Calculated properties

HSE06 on r2SCAN+rVV10 geometries gives polar orthorhombic (Pca21) Hf0.25Zr0.75O2 with Sc on 12.5% of the cation sites and compensating vacancies on 3.12% of the O sites (zero stress, single Zr21Hf7Sc4O62 SQS, lowest-energy unconstrained switching path found, 32 f.u. reversed) (remark: not checked against measurements; its saddle is one of uniform reversal) a ΔEsw (switching barrier) of 13.3 meV per formula unit. DFT-PBEsol predicts that polar orthorhombic (Pca21) Hf0.5Zr0.5O2 with Sc on 12.5% of the cation sites and compensating vacancies on 3.12% of the O sites (Hf14Zr14Sc4O62 SQS (one configuration), (001) film strained biaxially by -2%, collective polarization reversal, anions crossing the cation planes, Pbcm-mediated) (remark: not checked against measurements; the polar phase is strongly distorted) has a ΔEsw (switching barrier) of 157.2 meV per formula unit, an energy difference between the reversed and initial states at fixed dopant positions of 17.9 meV per formula unit and a Ps along c (ΔP/2) of 75.4 μC/cm². HSE06 on r2SCAN+rVV10 geometries predicts that Pca2_1 HfO2:(Al,Y) with 3.12% Al and 3.12% Y on the cation sublattice and 1.56% charge-compensating V_O on the O sublattice (zero stress, single Hf30AlYO63 SQS, lowest-energy unconstrained switching path found, 32 f.u. reversed) (remark: not checked against measurements) has a ΔEsw (switching barrier) of 39.4 meV per formula unit. DFT (LDA) gives polar orthorhombic (Pca21) ZrO2 with In on 6.25% of the cation sites and compensating vacancies on 1.56% of the O sites ((001) layer under equibiaxial strain of +2%, one Zr30In2O63 special quasi-random cell, domain-wall-free polarization reversal through the tetragonal phase) (remark: not checked against measurements; the tetragonal structure is no minimum here, so the path may pass by others) a ΔEsw (switching barrier) of 31.7 meV per formula unit, an energy difference between the reversed and initial states at fixed dopant positions of 2.7 meV per formula unit and a Ps along c (ΔP/2) of 46.4 μC/cm². HSE06 on r2SCAN+rVV10 geometries predicts that hexagonal wurtzite AlN with 2.08% anion-site As doping (stress: 0, cell: Al48N47As, polarization switching: homogeneous, path: via layered hexagonal) (remark: not checked against measurements) has a ΔEsw (switching barrier) of 248.8 meV per formula unit. DFT-PBEsol gives polar orthorhombic (Pca21) Hf0.5Zr0.5O2 with Ce on 12.5% of the cation sites ((111) film biaxially strained by 0%, one Hf14Zr14Ce4O64 SQS, P reversal in 32 f.u., lowest path found, path unconstrained) (remark: not checked against measurements) a ΔEsw (switching barrier) of 32.9 meV per formula unit. DFT-PBEsol predicts that wurtzite GaN with Nd on 25% of the cation sites (stress-free, one quasi-random Ga36Nd12N48 cell, lowest unconstrained path found for polarization reversal in 48 formula units) (remark: not checked against measurements; the saddle is unconfirmed) has a ΔEsw (switching barrier) of 68.3 meV per formula unit. DFT (r2SCAN) gives polar orthorhombic (Pca21) ZrO2 with Sr on 6.25% of the cation sites and compensating vacancies on 3.12% of the O sites (Zr30Sr2O62 SQS (one configuration), (111) film strained biaxially by 0%, collective polarization reversal, anions crossing the cation planes, Pbcm-mediated) (remark: not checked against measurements) a ΔEsw (switching barrier) of 128.5 meV per formula unit, an energy difference between the reversed and initial states at fixed dopant positions of 0.1 meV per formula unit and a Ps along c (ΔP/2) of 63.5 μC/cm².